CHCHCHC(ads) → C<sub>2</sub>H<sub>2</sub>(ads) + CHC(ads) on C54-TiSi<sub>2</sub>(131), Si/Ti-terminated, Miller indices referred to axes a < b < c by harmonic transition-state theory on RPBE//rev-vdW-DF2 → log10 of the forward rate constant in s⁻¹ (200 °C) -7.2, log10 of the forward rate constant in s⁻¹ (300 °C) -3.6, log10 of the forward rate constant in s⁻¹ (400 °C) -1.1, log10 of the backward rate constant in s⁻¹ (300 °C, per site at unit coverages) -0.5
outward diffusion of N at the Rh(100) surface, the most weakly bound atom of an adsorbed layer of 5.2 N atoms/nm² (3 per cell), with the others left on the surface, from its most stable site up to 2.15 Å deep to that on the surface by BEEF-vdW + harmonic transition-state theory on rescaled rev-vdW-DF2 geometries and vibrations (remark: not checked against measurements) → log10 of the rate constant in s⁻¹ (200 °C) 11.8, log10 of the rate constant in s⁻¹ (300 °C) 12.0, log10 of the rate constant in s⁻¹ (400 °C) 12.2
bare GaN(10-10), reaction TiCl4 → TiCl3* + Cl* (dissociative adsorption), slab area 0.99 nm² per cell by HSE06-D3(BJ)//r2SCAN+rVV10 → theoretical gap of the thin slab with its surface states (before the step) 2.82 eV, highest occupied level of the slab (before the step, relative to vacuum) -6.32 eV, lowest unoccupied level of the slab (before the step, relative to vacuum) -3.50 eV
m-HfO<sub>2</sub>(-111), clean surface, ligand transfer O* + Hacnac → O-H* + acnac* (acnac = 4-iminopent-2-en-2-olate), which hands acnac to a top Hf atom (originally bonded to 6 O), 1.31 nm^2 surface supercell by r2SCAN+rVV10 → Bader charge of the reacting Hf atom at the transition state 2.75 e, Bader charge of the reacting H atom at the transition state 0.58 e, Bader charge of the reacting N atom at the transition state -1.31 e
clean Si(001)-(2×1) surface, band of the rock of SiH3 bonded to Si (one mode per cell) at the reacting site after the step Si2H6(g) → Si2H5* + H* (at the two atoms of one dimer (bare Si and bare C)), supercell cross-section 2.4 nm² by rev-vdW-DF2 (remark: the product may have lower forms) → harmonic wavenumber 460 cm-1
quartz (silica) [P3<sub>2</sub>21], H interstitial complexed with Mg at the Si position (H<sub>i</sub>–Mg<sub>Si</sub>), most stable geometry for each charge state by DD-r2SCAN (remark: not checked against measurements) → relaxation volume (charge 0) 23.9 Å³
dissociation of adsorbed BH<sub>3</sub> to adsorbed BH<sub>2</sub> and H on Mo(321) with 1.8 preadsorbed acetylacetonate ligands per nm², 1.67 nm² cell, acac: acetylacetonate by rev-vdW-DF2 (remark: not checked against measurements; the layer has a lower arrangement that the search missed) → reaction energy (each species adsorbed separately) -0.71 eV
gas-phase protolysis Al(CH<sub>3</sub>CH(CH<sub>3</sub>)O)(CH<sub>3</sub>)<sub>2</sub> + CH<sub>3</sub>CH<sub>2</sub>OH → Al(CH<sub>3</sub>CH(CH<sub>3</sub>)O)(CH<sub>3</sub>CH<sub>2</sub>O)(CH<sub>3</sub>) + CH<sub>4</sub> by r2SCAN-D4//ωB97X-D3(BJ) → reaction enthalpy at 298 K -143.7 kJ/mol
niobium carbide [Fm-3m], interstitial Cl (Cl<sub>i</sub>) diffusion, in its equilibrium configuration Cl kicks out a host C atom and occupies its site by PBEsol + harmonic transition-state theory on rescaled r2SCAN geometries and vibrations (remark: not checked against measurements; the small cell strains the interstitial, raising its energy; the small cell strains the saddle, raising its energy; a lower path may have been missed; most of the impurity would be trapped at vacancies, so a measured diffusivity would be lower; reaching this path from the most stable site may cost more) → log10 of the diffusivity in m²/s (100 °C) -62.7, log10 of the diffusivity in m²/s (400 °C) -38.3, log10 of the diffusivity in m²/s (800 °C) -27.0, activation energy of diffusion (Arrhenius slope at 400 °C) 4.05 eV, log10 of the diffusion prefactor D0 in m²/s (400 °C) -7.9
C dangling bond (backed by three Si, a C adatom on the hollow site) with added H near the interface of SiO2 on the polar faces of 4H-SiC (model 3), depth 0.4 Å from interface 1 into amorphous SiO<sub>2</sub>, 4H-SiC Si face (0001) by DFT-r2SCAN (remark: one site in one model; a lower structure may be missing; the same calculation in HSE06 missed its lab check) → binding energy (positive if bound) relative to interstitial H 5.0 Å into the 4H-SiC (Fermi level at the VBM of 4H-SiC) 3.21 eV, binding energy (positive if bound) relative to interstitial H 5.0 Å into the 4H-SiC (Fermi level at mid-gap of 4H-SiC) 4.52 eV, binding energy (positive if bound) relative to interstitial H 5.0 Å into the 4H-SiC (Fermi level at the CBM of 4H-SiC) 2.62 eV
the transition state of the gas-phase ligand exchange Pt(MeCp)(CH3)3 + TiCl4 → Pt(MeCp)(CH3)2Cl + Ti(CH3)Cl3, singlet path by ωB97X-D3(BJ) → Pt-C distance (breaking bond) 2.86 Å, Pt-C Mayer bond order (breaking bond) 0.14, Ti-Cl distance (breaking bond) 2.35 Å, Ti-Cl Mayer bond order (breaking bond) 0.82, Pt-Cl distance (forming bond) 2.76 Å, Pt-Cl Mayer bond order (forming bond) 0.29
cation–anion codoped Pca2₁ Hf<sub>0.5</sub>Zr<sub>0.5</sub>O<sub>2</sub> (Sc on 6.25% of cation sites, Cl on 3.12% of anion sites), stress-free, single Hf<sub>15</sub>Zr<sub>15</sub>Sc<sub>2</sub>O<sub>62</sub>Cl<sub>2</sub> special quasirandom structure, collective polarization reversal through the Pbcm intermediate with oxygen crossing the cation planes by HSE06 on r2SCAN+rVV10 geometries (remark: not checked against measurements) → switching barrier 151.1 meV per formula unit
a shorted capacitor of wurtzite Al0.67Sc0.33N (0001) between Ti-ended TiN(111) electrodes, 8 cation planes thick, ordered alloy with zigzag chains of the rarer cation, rock-salt TiN strained to fit the film, abrupt single-domain model, with Al in place of all the outermost cations at its top interface, at the bottom electrode by PBEsol on r2SCAN+rVV10 geometries (remark: the same calculation in r2SCAN+rVV10 missed its lab check; the electrode is strained by up to 5.6%; includes any change in the interface's bonding) → change in the electron barrier on polarization switching (pointing away from the electrode minus toward it) -1.12 eV
AlH(CH3)2 adsorbed on Al/Cu-terminated θ-CuAl2(101) by detailed balance with unit sticking on optB88-vdW//rev-vdW-DF2 (remark: the same calculation in rev-vdW-DF2 missed its lab check on binding energies) → log10 of the desorption rate constant in s⁻¹ (200 °C) 2.9, log10 of the desorption rate constant in s⁻¹ (300 °C) 5.3, log10 of the desorption rate constant in s⁻¹ (400 °C) 6.9
bare MgO(100), surface Mg atom (bonded to 5 O, and to N of the adsorbate; 0.1 Å above the adsorbate-free surface's top heavy atom; Mg-O 2.03 to 2.31 Å, Mg-adsorbate N 2.45 Å) beside intact adsorbed W(NtBu)2(NMe2)2, coverage 0.57 per nm² by HSE06 ΔSCF on r2SCAN+rVV10 geometries (remark: its lab check passed, but had no case like this; its calibration, in a metal, may not carry over) → core-level Mg 2p3/2 binding energy (from the vacuum level of the adsorbate-free surface, calibrated to one measured line) 53.83 eV
ZnInGaO₄ [R3m, no. 160], B substituting for Zn, ordered model, charge +1, no free-carrier scattering, averaged over directions by r2SCAN + T-matrix and Boltzmann transport (remark: this method missed its lab check on dopants that give free carriers; the defect's scattering is probably a little low; the real, disordered material conducts heat much less well) → threshold defect concentration (lowering the lattice thermal conductivity at 300 K by 50%) 7.7e+20 cm⁻³
clean InAs(001)-β2(2×4), reaction PH2C(CH3)3(g) → PHC(CH3)3* + H* (dissociative adsorption; PHC(CH3)3 goes to the In atom and H to the As atom) at a threefold atom at the trench's edge and the dimer atom that it bears (bare In and bare As), 2.96 nm² cell by HSE06-D3(BJ)//r2SCAN+rVV10 (remark: r2SCAN+rVV10 missed its lab check on barriers) → activation barrier (from the adsorbed state) 1.36 eV, transition-state energy (relative to the separated reactants) -0.02 eV, reverse barrier 0.89 eV
parallel bilayer PbCl<sub>2</sub> (CdI<sub>2</sub> prototype) in the eclipsed AA stacking AbC AbC, stacking sequence read from the bottom up, capital letters denote anions by r2SCAN+rVV10 → interlayer spacing between the facing atomic planes 2.747 Å, interlayer shear mode of rigid layers 15.8 cm-1, interlayer breathing mode of rigid layers 24.8 cm-1
BN [F-43m], Mg on B's site next to Mg on B's site, in its lowest form at each charge by DFT-r2SCAN (remark: not checked against measurements) → lowest principal value of the elastic dipole (positive if it expands the crystal) (charge 0) 37.8 eV, middle principal value of the elastic dipole (positive if it expands the crystal) (charge 0) 52.8 eV, highest principal value of the elastic dipole (positive if it expands the crystal) (charge 0) 55.9 eV
non-crystalline In<sub>2</sub>O<sub>3</sub>, In atom (bonded to 6 O at 2.10 to 2.24 Å), pristine structure from quench run 7 by HSE06 on r2SCAN geometries (remark: such values missed their lab check, which had only other elements; a learned potential made the glass) → quadrupole coupling C_Q of ¹¹⁵In -141 MHz
non-crystalline In–Ga–Zn oxide with [In]:[Ga]:[Zn] = 2:3:1, O atom (bonded to 2 In and 2 Ga; 3.59 Å from the defect) at interstitial H (charge -1; as a hydroxyl; nearest metals Ga at 2.4 Å, Zn at 2.6 Å, In at 2.8 Å, Ga at 3.0 Å and Ga at 3.1 Å) by DFT-r2SCAN (remark: not checked against measurements; a learned potential made the glass; metals trap two of the electrons, and in HSE06 such forms are almost never as stable as charge +1; includes a lasting rearrangement of the glass; without the cell's charged background, about 0.2 eV higher per unit of positive charge; with the core hole its sign may differ) → initial-state O 1s binding-energy shift (relative to its element's mean in the defect-free film) 0.40 eV, initial-state O 1s binding-energy shift (relative to the same atom without the defect) -0.05 eV
uncovered (111) face of CoSi<sub>2</sub> with a terminal silicon–cobalt–silicon trilayer, F atom (bonded to Si of the surface; one of 3 alike) of reacted SF4 (split into FS (on Co and Si) and 3 × F (on Si)), adsorbed at a surface density of 0.91 × 10¹⁴ per cm² by PBEsol ΔSCF on r2SCAN+rVV10 geometries (remark: not checked against measurements; other products may be lower) → core-level F 1s binding-energy shift (relative to F bonded to S in gaseous SF4, a mean over 4 such atoms, after adding the adsorbate-free surface's work function) -3.82 eV
rhombohedral lanthanum aluminate [R-3c], H interstitial complexed with F at the O position (H<sub>i</sub>–F<sub>O</sub>), charge 0, C1 symmetry, local vibrational mode: the highest of 3 by RPBE at r2SCAN's lattice → harmonic wavenumber (80-site cell, one k-point) 1500 cm-1
reaction Ni(EtCp)2(g) + Si2H6(g) → NiSi2(s) + EtCpH(g) + cyclo[C(CHCH3)CHCHCHCH](g) + 3 H2(g), EtCpH: 1-ethylcyclopentadiene by RPBE//rev-vdW-DF2 (remark: this method missed its lab check, putting depositions too far uphill) → electronic reaction energy -1.10 eV, reaction free energy with each gas at 1 bar (200 °C) -2.94 eV, reaction free energy with each gas at 1 bar (300 °C) -3.28 eV, reaction free energy with each gas at 1 bar (400 °C) -3.62 eV